Calculated properties

bare Cu(111), MoOCl4 adsorbed, 0.88 nm² cell / r2SCAN+rVV10 / shortest Cl–Cu distance between the molecule and the surface (Cl in the molecule, Cu in the surface) 2.34 Å / shortest Mo–Cu distance between the molecule and the surface (Mo in the molecule, Cu in the surface) 3.08 Å / maximum relative elongation of the molecule's Mo–Cl bonds on adsorption 7 % / Bader net charge of the adsorbate -1.02 e